First-principles data

| Compound | Case | Functional | Remark | Energy relative to the bulk β (C2/m) phase and free H2O at 0 K [meV per cation] |
|---|---|---|---|---|
| a free-standing (010) film of 10 cation layers cut from β (C2/m) Ga2O3 | indexed on a 12.2 × 3.0 × 5.8 Å cell, with 7 H2O taken up on each face per 69 Å² cell | PBEsol on r2SCAN+rVV10 geometries | not checked against measurements | -122.8 |